## HgSbAs (P3m1, #156)
DFT (r2SCAN) results
elastic stiffness coefficient c13: 11.66 GPa
elastic stiffness coefficient c33: 8.36 GPa
elastic stiffness coefficient c44: 9.57 GPa
Poisson's ratio (Voigt–Reuss–Hill average): 0.221
polycrystalline P-wave velocity: 1.903 km/s
S-wave velocity of the polycrystalline material: 1.139 km/s

## Al3GaS4F4 (P3m1, #156)
HSE06+D3 results
elastic stiffness coefficient c13: 10.08 GPa
elastic stiffness coefficient c33: 19.29 GPa
elastic stiffness coefficient c44: 8.18 GPa
Poisson's ratio (Voigt–Reuss–Hill average): 0.245

## Bi6TeO12 (R-3, #148)
DFT (PBEsol) results
elastic stiffness coefficient c13: 75.62 GPa
elastic stiffness coefficient c33: 210.8 GPa
elastic stiffness coefficient c44: 28.44 GPa
Poisson's ratio (Voigt–Reuss–Hill average): 0.369
polycrystalline P-wave velocity: 3.969 km/s
S-wave velocity of the polycrystalline material: 1.810 km/s

## HfFe4Al8 (I4/mmm, #139), under 5 GPa
DFT (PBEsol) results
elastic stiffness coefficient c13: 75.84 GPa
elastic stiffness coefficient c33: 350.9 GPa
elastic stiffness coefficient c44: 87.40 GPa
maximum local spin moment: 1.217 μB
Poisson's ratio (Voigt–Reuss–Hill average): 0.235
polycrystalline P-wave velocity: 7.234 km/s